{"compound": "In₂GaAs₃", "space_group": "Imm2", "method": "PBE+D3(BJ)", "calculated band gap [eV]": 0.00}
{"compound": "KCaZrTaO₆", "space_group": "F4̄3m", "method": "PBEsol", "calculated band gap [eV]": 2.69}